First-principles data

When Ba$_2$MnTeO$_6$ (space group Fm$\bar{3}$m) (T/K = 300) is calculated with r2SCAN+U, the frequency below which heat is carried in 100 nm grains (50%) is 87 cm-1 and the frequency below which heat is carried in 100 nm grains (90%) is 222 cm-1.
We ran HSE06 + spin-orbit coupling on Cu$_2$CdGeSe$_2$S$_2$ (space group C2) and found that its undoped Seebeck coefficient (600 K) is -618 μV/K and its undoped Seebeck coefficient (900 K) is -400 μV/K.
When chalcopyrite InGaAs$_2$ is calculated with r2SCAN and r2SCAN+rVV10, the highest polar longitudinal frequency is 275 cm-1. Measurements on Ga0.5In0.5As (alloy, F-43m) find a zone-centre LO phonon of 28.9 meV, or 233 cm⁻¹ (film, 300 K, InAs-like mode, infrared reflection).
When Sr$_2$Ca$_2$Sb$_2$O (space group I4/mmm) (T/K = 600) is calculated with r2SCAN+rVV10, the median free path (heat carriers) is 14 nm, the median speed (heat carriers) is 2.5 km/s and the median lifetime (heat carriers) is 5.5 ps.